Within r²SCAN ΔSCF on r²SCAN+rVV10 geometries, a surface Si atom (bonded to C and 2 Si, and to O of the adsorbate; 1.8 Å below the adsorbate-free surface's top heavy atom; one of 2 alike) beside reacted RuO4 (split into HORu (with H from the slab, on C) and 3 × O (on Si)) on silicon (111) surface with one CH$_3$ bonded to every outermost atom (surface concentration Γ = 0.87 nm⁻²) (remark: its lab check passed, but had no case like this; other products may be lower) is found to have a Si 2p3/2 binding energy (referenced to the vacuum level of the adsorbate-free surface, calibrated to one measured line) of 103.78 eV, a Si 2p3/2 core-level shift with respect to the substrate line of 0.73 eV, an initial-state contribution to the Si 2p3/2 core-level shift relative to the substrate peak of 0.17 eV and a Si 2p3/2 final-state shift vs. the substrate line of 0.56 eV.
A surface Si atom (bonded to 3 N, and to O of the adsorbate; 0.3 Å below the adsorbate-free surface's top heavy atom) beside intact adsorbed AlMe2(OiPr) on bare (0001) β-Si$_3$N$_4$ (surface concentration Γ = 0.67 nm⁻²) was studied in r²SCAN ΔSCF on r²SCAN+rVV10 geometries (remark: its lab check passed, but had no case like this; the surface is metastable, as it has a lower form; at best metastable, as a reacted form is lower), where its Si 2p3/2 binding energy (referenced to the vacuum level of the adsorbate-free surface, calibrated to one measured line) equals 107.98 eV, its Si 2p3/2 core-level shift with respect to the substrate line equals 1.17 eV, its initial-state contribution to the Si 2p3/2 core-level shift relative to the substrate peak equals 1.08 eV and its Si 2p3/2 final-state shift vs. the substrate line equals 0.09 eV.
Within HSE06 ΔSCF on r²SCAN+rVV10 geometries, a Si atom (in Cl5Si2; bonded to 2 Cl and Si, and to O of the surface) of reacted Si2Cl6 (split into Cl5Si2 (on O) and Cl (on Zn)) on hydroxylated wurtzite ZnO(0001), with 5.6 bridging OH per nm² (coverage 0.92 per nm²) (remark: its lab check passed, but had no case like this; the slab has an unscreened polarization field; the slab's own field lowers the top's lines by roughly 0.2 eV against the substrate's; other products may be lower) is found to have a Si 2p3/2 binding energy (referenced to the vacuum level of the adsorbate-free surface, calibrated to one measured line) of 105.79 eV.
Within HSE06 ΔSCF on r²SCAN+rVV10 geometries, a Si atom (bonded to 3 I, and to O of the surface) of intact adsorbed SiI4 on (-111)-oriented monoclinic HfO$_2$ after surface hydroxylation (2.3 × 10¹⁴ terminal and 2.3 × 10¹⁴ bridging OH groups/cm²) (surface concentration Γ = 0.76 nm⁻²) (remark: its lab check passed, but had no case like this; partly dissociated, with a bond stretched by over 18%; at best metastable, as a reacted form is lower) is found to have a Si 2p3/2 binding energy (referenced to the vacuum level of the adsorbate-free surface, calibrated to one measured line) of 107.96 eV.